[PBEsol] Al4InAu3Ca2 (space group P-4m2), neutral indium on the gold site (InAu) (5-fold site), 30-atom cell, μi = μi(pure element): formation energy = 1.4 eV
[r2SCAN+rVV10] TiNb10 (space group C2/m), Sc substituting for Nb (site 1 of 5), 1 in 30: density of states within about 0.4 eV of the Fermi level = 1.370 states/eV per atom